Simulation summary

| formula | symmetry | system | functional | remark | result |
|---|---|---|---|---|---|
| V3ReS6Se2 | Imm2 | - | HSE06+D3(BJ) | - | maximum local spin moment 1.178 μ_B |
| VCu3 intermetallic | Pm-3m, #221 | - | r2SCAN meta-GGA | - | bulk modulus B0 143 GPa |
| Y7In2Se3 (yttrium indium selenide) | C2/m, #12 | +1.5% (001) biaxial strain | GGA-PBEsol | doubtful: the average over energy may be far from the value at the Fermi level itself, and can even change the other way | D(E) averaged from about 0.4 eV below to about 0.4 eV above EF 0.856 states/eV per atom |
| Ti3Rh6SnPb2 | Immm | - | HSE06 hybrid DFT | - | D(E) averaged from about 0.4 eV below to about 0.4 eV above EF 0.271 states/eV per atom |
| Hf5AlC2 | P-6m2 | - | revTPSS | - | D(E) averaged from about 0.2 eV below to about 0.2 eV above EF 0.383 states/eV per atom |
| K2O8IBr | I-4m2, #119 | - | GGA-PBEsol | without LO-TO splitting | highest optical phonon frequency at Γ 864 cm⁻¹ |
| Ni2Pt7 | Fmmm | - | PBEsol+DMFT | - | largest long-lived d-shell local moment in the paramagnetic state 0.429 μ_B; highest instantaneous on-site magnetic moment of the d electrons 1.063 μ_B; quasi-particle mass in units of the bare band mass 1.424 |
| Pt10FeNi | P2/m | - | r²SCAN+rVV10 | not the ground state; doubtful: it includes the strain energy of another functional's geometry | E_f -0.06 eV per atom |
| TaRuCoGa intermetallic | F-43m, #216 | +2% (111) biaxial strain | PBEsol+DMFT | - | largest long-lived d-shell local moment in the paramagnetic state 0.590 μ_B; highest instantaneous on-site magnetic moment of the d electrons 1.499 μ_B; quasi-particle mass in units of the bare band mass 1.803 |
| NbAg4 intermetallic | C2/m, #12 | - | PET-OMat-S (machine-learned potential) | - | GH 27.18 GPa; Young's modulus E in the Hill approximation 75.42 GPa; highest Γ-point phonon frequency of the simulation cell 182.2 cm⁻¹; Voigt-Reuss-Hill Poisson ratio ν_VRH 0.387; longitudinal sound speed in the polycrystalline material 3.885 km/s; isotropic aggregate VS 1.667 km/s |
| Hf2NiSi3 (hafnium nickel silicide) | Fmmm, #69 | - | MACE-MPA-0 (machine-learned potential) | - | GH 82.24 GPa; Young's modulus E in the Hill approximation 207.9 GPa; Voigt-Reuss-Hill Poisson ratio ν_VRH 0.264; longitudinal sound speed in the polycrystalline material 5.379 km/s; isotropic aggregate VS 3.047 km/s; Debye temperature from elastic constants 403.6 K |
| B3 BeS | - | +0.75% (111) biaxial strain | HSE06+BSE | - | binding energy Eb of the lowest-energy direct exciton 0.306 eV; excitation energy of the lowest-lying bright excitonic state 6.296 eV; index of refraction at 589 nm (excitons included) 2.508 |